Simulation summary

1. tetragonal YTi₂Co₂ (I4/mmm), (100) surface plane, t_film = 16.4 Å: DFT (LDA) vacuum work function 3.96 eV